Calculated properties

Zn8S7Se (P3m1) by DFT (LDA) → volume 19 Å³ per atom